crystal	symmetry	case	functional	result
YIrC	P4/mmm	-	r²SCAN+rVV10	maximum plasma frequency over all directions 9.80 eV; plasma frequency spread Δω<sub>p</sub> (max − min) 5.91 eV
CsRbCl2	Pmma	-	the Bethe-Salpeter equation (on r²SCAN's bands)	total oscillator strength per unit volume of the lowest-energy bright exciton 2.47 per nm³; E(S<sub>1</sub>) − E(T<sub>1</sub>) 143.1 meV; f<sub>osc</sub> (first bright exciton, optimal polarization) 7.4 per nm³; BSE binding energy of the lowest singlet exciton 0.932 eV; energy of the first bright exciton relative to the lowest singlet exciton 42 meV; splitting between the lowest singlet and the first non-dark singlet 42 meV
trigonal ZrTeI	P3m1, trigonal	-	DFT-r2SCAN	transport spin polarization (negative if minority spins dominate) 0.0 %; smallest principal plasma frequency 1.67 eV; maximum plasma frequency over all directions 4.27 eV; resistivity–mean free path product 19.0 10⁻¹⁶ Ω m²; (ρλ)_min (best transport axis) 14.0 10⁻¹⁶ Ω m²; resistivity × electron MFP, worst axis 67.1 10⁻¹⁶ Ω m²
Ac3RhIr2Sn3	P-62m	element: Ir	r²SCAN, with a core hole	site-averaged iridium 4f7/2 XPS binding energy calculated with a core hole 59.21 eV; range of Ir 4f7/2 core-level binding energies across sites 0.00 eV